As1 Ca1 S3 (R-3) by PET-OMAD-S+D3(BJ) (machine-learned potential) -> B0 30 GPa
TiMo3CN3 (P3m1) by SevenNet-l3i5 (machine-learned potential) (remark: without LO-TO splitting) -> highest Γ-point phonon frequency 532 1/cm
La1 Li1 S2 (R3m) by LDA+SOC (remark: doubtful) -> electron band mass 1.10 mₑ
Ag1 Pd2 Sn2 (P-3m1) by r2SCAN+D3(BJ) -> volume 19.3 Å³ per atom
Sc3Te2Se (P-3m1), -1.5% uniaxial strain along [0001] by r2SCAN -> softest optical mode frequency at q = 0 (negative if unstable) 97.92 1/cm
Li4AgAu3Se4 (C2/m) by RS-DDH -> computed Eg 2.67 eV
Cu1 Hf1 Sc4 (P4/mmm) by r2SCAN+rVV10 -> density of electronic states g(E) within roughly 0.2 eV on either side of the Fermi level 1.112 states/eV per atom
Ba3 Cu2 O5 S2 Sc2 (I4/mmm), -0.75% uniaxial strain along [001] by r2SCAN+D3(BJ)-ATM -> volume 16.4 Å³ per atom